Computed values

crystal  symmetry  case  theory  remark  result
MoP  P6̄m2  hafnium at the molybdenum position (HfMo)  r²SCAN  not checked against measurements  dissolution energy of Hf with elemental bulk Hf and Mo as reference states -0.65 eV
RuSi  Pm3̄m  germanium at the ruthenium position (GeRu), rich limits set by the pure elements or spontaneous vacancies, ignoring other compounds  PBEsol on r2SCAN geometries  not checked against measurements; may not be converged with the cell's size  defect formation energy of dissolved Ge, Ru-rich chemical potentials, bulk Ge reference 4.15 eV; defect formation energy of dissolved Ge, Si-rich chemical potentials, bulk Ge reference 3.23 eV
AlIr  Pm3̄m  iodine trapped by the aluminum vacancy, I next to 8 Ir and 6 Al, including the vacancy's formation, I taken from HI with release of H2, removed Al referred to the pure element  RPBE on rescaled r2SCAN geometries  not checked against measurements; the real crystal is probably full of vacancies, unlike this ideal one  solution energy without ZPE correction 7.76 eV; ΔE_sol (with r2SCAN ZPE correction) 7.78 eV
TiB₂  P6/mmm  gold at the boron position (AuB)  optB86b-vdW on r2SCAN geometries  not checked against measurements; may not be converged with the cell's size  dissolution energy of Au with elemental bulk Au and B as reference states 6.81 eV
MoC  P6̄m2  indium in an interstitial position (Inᵢ)  RPBE on r2SCAN geometries  not checked against measurements; it pushes an atom of C off its site  In defect formation energy (reference: elemental bulk In) 11.97 eV
RhSi  Pnma  Ir on Si's site  PBEsol on r2SCAN geometries  not checked against measurements; may not be converged with the cell's size  dissolution energy of Ir with elemental bulk Ir and Si as reference states 3.91 eV
AlTa₂C  P6₃/mmc  zinc at the aluminum position (ZnAl)  RPBE on r2SCAN geometries  not checked against measurements  dissolution energy of Zn with elemental bulk Zn and Al as reference states 0.46 eV
an extra Ni atom in amorphous In2O3  -  charge +3, Fermi level at mid-gap, mean over cells' lowest sites  HSE06 on r2SCAN geometries  not checked against measurements; a learned potential made the glass  dissolution energy with respect to a free Ni atom -6.31 eV
IrO₂  P4₂/mnm  silicon in an interstitial position (Siᵢ)  RPBE on r2SCAN geometries  not checked against measurements  Si defect formation energy (reference: elemental bulk Si) 0.80 eV
TiSi  Pnma  palladium at the titanium position (PdTi), rich limits set by the pure elements or spontaneous vacancies, ignoring other compounds  r²SCAN  not checked against measurements  defect formation energy of dissolved Pd, Ti-rich chemical potentials, bulk Pd reference 2.00 eV; defect formation energy of dissolved Pd, Si-rich chemical potentials, bulk Pd reference 0.39 eV
a-Na₂Si₂O₅  -  one He atom, at one cell's lowest site, centred 2.67 Å from the nearest atom of the undisturbed glass, closest contact He to Na 2.67 Å  rev-vdW-DF2 on r2SCAN+rVV10 geometries  not checked against measurements; a learned potential made the glass  solution energy (relative to the free gas, negative if bound) -0.01 eV
Au  Fm3̄m  substitutional cadmium (CdAu)  PBEsol on r2SCAN geometries  not checked against measurements  Cd defect formation energy (reference: elemental bulk Cd) -0.59 eV
NbSi2  P6222  Mg on Nb's site  optB86b-vdW on r2SCAN geometries  not checked against measurements  dissolution energy of Mg with elemental bulk Mg and Nb as reference states 2.72 eV
AlTi₂C  P6₃/mmc  palladium at the carbon position (PdC)  PBEsol on r2SCAN geometries  not checked against measurements  solution energy of Pd relative to bulk Pd and diamond 5.74 eV
Mo₂C  Pbcn  germanium at the molybdenum position (GeMo), rich limits set by the pure elements or spontaneous vacancies, ignoring other compounds  optB86b-vdW on r2SCAN geometries  not checked against measurements  defect formation energy of dissolved Ge, Mo-rich chemical potentials, bulk Ge reference 2.81 eV; defect formation energy of dissolved Ge, C-rich chemical potentials, bulk Ge reference 2.53 eV
a-GeSe₂  -  one NH3 molecule, at one cell's lowest site, centred 2.79 Å from the nearest atom of the undisturbed glass, closest contact N to Ge 1.99 Å  r2SCAN+rVV10  not checked against measurements; a learned potential made the glass; bonds of the glass change  solution energy (relative to the free gas, negative if bound) -1.08 eV; zero-point energy (ZPE) contribution to the energy of solution 0.12 eV
ZrB₂  P6/mmm  silicon at the zirconium position (SiZr), rich limits set by the pure elements or spontaneous vacancies, ignoring other compounds  RPBE on r2SCAN geometries  not checked against measurements; may not be converged with the cell's size  defect formation energy of dissolved Si, Zr-rich chemical potentials, bulk Si reference 5.86 eV; defect formation energy of dissolved Si, B-rich chemical potentials, bulk Si reference 2.87 eV
a-SiO₂ of ordinary density, built by bond switching, containing one interstitial Rh atom  -  charge +3, Fermi level at mid-gap, mean over cells' lowest sites  r2SCAN+rVV10 on r2SCAN geometries  not checked against measurements; the glass is a bond-switching model  solution energy with respect to elemental bulk Rh 10.68 eV; dissolution energy with respect to a free Rh atom 4.89 eV
WN  Pm-3m  V on W's site, rich limits set by the pure elements or spontaneous vacancies, ignoring other compounds  RPBE on r2SCAN geometries  not checked against measurements  defect formation energy of dissolved V, W-rich chemical potentials, bulk V reference -0.63 eV; defect formation energy of dissolved V, N-rich chemical potentials, bulk V reference -1.10 eV
amorphous W₃₉Si₂₃N₃₈ with one added In atom  -  relaxed from the largest voids, mean over sites  r²SCAN  not checked against measurements; a learned potential made the glass  solution energy with respect to elemental bulk In 0.76 eV
TiSi₂  Fddd  antimony in an interstitial position (Sbᵢ)  RPBE on r2SCAN geometries  not checked against measurements; it pushes an atom of Si off its site  Sb defect formation energy (reference: elemental bulk Sb) 3.28 eV
amorphous Zr₂Al₂O₇ with one added Mo atom  -  charge +6, Fermi level at mid-gap, mean over cells' lowest sites  PBEsol on r2SCAN geometries  not checked against measurements; a learned potential made the glass  solution energy with respect to elemental bulk Mo 2.94 eV; dissolution energy with respect to a free Mo atom -4.18 eV
TaSi₂  P6₂22  zirconium at the tantalum position (ZrTa), rich limits set by the pure elements or spontaneous vacancies, ignoring other compounds  RPBE on r2SCAN geometries  not checked against measurements  defect formation energy of dissolved Zr, Ta-rich chemical potentials, bulk Zr reference -0.20 eV; defect formation energy of dissolved Zr, Si-rich chemical potentials, bulk Zr reference -1.53 eV
Ni3Al  Pm-3m  interstitial I, most stable site, I taken from I2 gas  PBEsol on rescaled r2SCAN geometries  not checked against measurements; run without spin, though r2SCAN would give the crystal moments; the lowest interstitial has a host atom off its site, which may take a high barrier to reach; in the undisturbed crystal it would dissolve less, bind to vacancies much more strongly and perhaps move faster; the small cell strains the interstitial, raising its energy  solution energy without ZPE correction 5.78 eV; ΔE_sol (with r2SCAN ZPE correction) 5.81 eV